Computed values

According to DFT (PBEsol), the band of the antisymmetric Hf-Cl stretch of Cl bonded to Hf (mixed with the torsion of OH bonded to Si; one mode per cell) at the reacting site after the step O-H* + HfCl4 → O-HfCl3* + HCl on OH-terminated amorphous SiO2 (4.1 OH nm⁻²) (1.5 nm² cell) (remark: one small patch, and a learned potential made the glass; the product may have lower forms) has an average interatomic distance in the bonds that stretch of 2.385 Å.